Computed values

formula  space group  system  theory  remark  result  lab value
MgCd2SSe2  Imm2  (100) surface, 12.6 Å film  PET-MAD-S 1.6 (machine-learned potential)  -  surface energy σ 0.46 J/m2  -
Bi2Te  P-3m1  Mn substituting for Bi (site 2 of 3), 1 in 24  r²SCAN+D3(BJ)  doubtful  substitution energy E_sub -0.73 eV  -
GeSiO4  I-4  Sn substituting for Ge, 1 in 5  HSE06  doubtful: it includes the strain energy of another functional's geometry  substitution energy E_sub 1.09 eV  -
BeHgS2(100) surface  Pna21  6.4-Å-thick slab  r2SCAN  -  calculated band gap Eg 2.38 eV  -
Ba2YTaO6  I4/m  -  HSE06  -  a 5.950 Å; c lattice constant 8.463 Å; density ρ 7.099 g/cm3; mean nearest-neighbor separation 2.186 Å; average nearest-neighbor distance around Ba (CN = 12) 2.986 Å  -
VMoB2  Pmc21  -  SevenNet-0 (machine-learned potential)  -  polycrystalline shear wave velocity 3.516 km s⁻¹; Debye temperature ΘD from the average sound velocity 550.3 K  -
ThFeH6  R-3m  -  DD-r²SCANH  -  calculated max. energy gap near EF 2.819 eV; calculated E_LUMO − E_HOMO 2.819 eV  -
beta-Ga2Se3  Cc  Rh substituting for Ga (site 1 of 2), 8.33% Rh  LDA  -  calculated max. energy gap near EF 0.225 eV; calculated E_LUMO − E_HOMO 0.035 eV  undoped Ga2Se3 (β, Cc): band gap 1.96 eV (300 K, indirect, electroabsorption)
Ti2MoCu  Fm-3m  neutral v(Cu) center, 32-atom simulation cell  HSE06  -  near-Fermi-level density of states (DOS, window half-width ≈ 0.4 eV) 0.604 states/eV per atom  -
BiSeI  P21/m  Te(I) center, 1 in every 8 substituted  mBJ  doubtful: the moment doesn't fit the electron count, so bands are partly filled on this k-mesh  total magnetization of the cell 0.702 Bohr magnetons; largest on-site spin moment 0.195 Bohr magnetons  -
CsRb3Br4F4  Amm2  -  RS-DDH  -  calculated band gap Eg 5.51 eV  -
PdNb2Te6  C2/m  freestanding sheet, 2L  optB88-vdW  -  near-Fermi-level density of states (DOS, window half-width ≈ 0.2 eV) 0.300 states/eV per atom  -